Computed values

Compound & Case & Theory & Initial-state Bader charge of Hf (no core hole) [e] & Atoms-in-molecules (AIM) charge on Hf with the core vacancy present and its charge counted [e] \\
\hline
HfO$_{2}$($\bar{1}$11) (monoclinic, hydroxylated, 2.3 terminal OH nm⁻² + 2.3 bridging OH nm⁻²) & surface Hf atom (bonded to 6 O, and to N of the adsorbate; 1.8 Å below the adsorbate-free surface's top heavy atom) beside intact adsorbed tBuNH2, coverage 0.76 × 10¹⁴ cm⁻² & r²SCAN on r²SCAN+rVV10 geometries & 2.65 & 2.78 \\